| Crystal | Symmetry | System | Method | Result |
|---|---|---|---|---|
| RbTlPdF3Br | Pm | +1% biaxial strain in the (001) plane | rVV10 | theoretical band gap 1.25 eV |
| BeZn4SeTe4 | #44 | +1.5% biaxial strain in the (100) plane | r2SCAN | atomic volume 26.7 Å3/atom |
| Ti2Pt2PbSi | #115 | - | PBEsol on HSE06 bands with spin–orbit coupling | hole mobility at room temperature averaged over x, y and z 81.67 cm²/Vs; μh,ab (300 K) 85.62 cm²/Vs; hole mobility along the c axis at room temperature 73.77 cm²/Vs |
| Sr2BeSb2 | #36 | - | rMS-RPBEl | atomic volume 33.1 Å3/atom |
| NbIr3Si4 | #146 | - | PBEsol | bulk modulus B 140 GPa |
| InGaPAs | Pmm2 | - | r2SCAN | theoretical band gap 0.72 eV |
| Sr2Rh3Zn | R-3m | - | AM05+SOC | theoretical band gap 0.00 eV |
| Ag3ZnIn2 | #123 | - | PBEsol | wavenumber of the lowest-lying optical phonon at the Brillouin zone centre (negative if imaginary) 35.30 cm⁻¹ |